Simulation summary

When rhombohedral Pd3Ge4 [R-3m, #166] is calculated with r²SCAN, the r²SCAN adsorption energy of H is -0.19 eV, the r2SCAN Ead(CO) is -0.526 eV and the r2SCAN adsorption energy of H relative to that of CO is 0.33 eV.

We ran the study of a defect (r2SCAN, against HSE06's band edges) on a Mo dopant on a Cu site in monoclinic Cu2ZnGeTeS3 [Cm, #8] and found that its E_form (mid-gap Fermi level, growth conditions favoring the defect) is 3.47 eV.

We ran r2SCAN+rVV10 on Gd7Ni2Te2 [Imm2] and found that its atomic volume is 27 Å3/atom.

When Tl-1212 TlSr2YCu2O7 is calculated with r²SCAN, the ΔEf is -2.1 eV/atom.

When a neutral Te vacancy in tetragonal In2SnTe [I-42d, #122] (Te-rich) is calculated with r2SCAN+rVV10, the energy of formation is 2.6 eV.

When a neutral S vacancy in trigonal BaCu2GeS4 [P3121, #152] is calculated with r²SCAN, the ΔM_tot per vacancy is 0.00 μB.

When Sc2In [P63/mmc] is calculated with r²SCAN, the density is 4.92 g/cm3, the signed distance to the hull of all other phases (positive above) is -31 meV/atom, the energy of cohesion is 3.96 eV/atom and the N(EF) is 0.88 per eV per atom.

We ran r²SCAN on the (10-1) surface of Nb3NiSi3 [C2/m] (no spin) and found that its surface energy is 2.3 J m⁻².

We ran r²SCAN on triclinic Sr22Nb10O47 [P1, #1] and found that its ΔEf is -3.1 eV/atom.

We ran r2SCAN+U on triclinic CuCoP2O7 [P1, #1] and found that its magnetic moment per atom is 0.0 Bohr magnetons per atom.

We ran r2SCANh on MgZn3Se4 [I-42m] and found that its atomic volume is 24 Å3/atom.

When the (100) surface of Bi5Al2O12 [C2/m] is calculated with r²SCAN, the molecular CH4 adsorption energy (DFT, r2SCAN) is -0.13 eV.

We ran HSE on rhombohedral Zn3BeS4 [R3m, #160] and found that its computed direct band gap is 3.88 eV.

When ThPtGa [P-62m] is calculated with r²SCAN, the bulk modulus B0 is 129 GPa.

When rhombohedral ZrTi6Sn4 [R-3m, #166] is calculated with r²SCAN, the bulk modulus B0 is 108 GPa.

We ran r2SCAN+D4 on the (10-13) surface of trigonal GeAs4Te7 [P-3m1, #164] and found that its surface energy is 0.3 J m⁻².